According to DFT (r2SCAN), W impurity at the (11-22) symmetric tilt boundary with [1-100] tilt axis in hexagonal close-packed Ru (on a Ru site at a distance of 1.2 Å from the grain boundary plane, 1 solute atom per 0.95 nm² of boundary) (remark: this method missed its lab check) has an E_seg relative to a substitutional site in bulk Ru (negative if bound) of -0.06 eV.